Computed values

r2SCAN+rVV10 run on Ca3MgSi2 [P21/m, no. 11] finished: electron density-of-states effective mass = 0.39 mₑ, effective electron mass mn* in the direction of lowest mass = 0.10 mₑ, heaviest principal electron mass = 1.04 mₑ, energy separation to the next conduction band at the CBM = 1.09 eV, valence-band DOS effective mass = 0.60 mₑ, smallest principal effective mass of holes = 0.21 mₑ
r2SCAN+rVV10 run on Na2MgTiS4 [I-4] finished: magnetization M = 0.00 μB per atom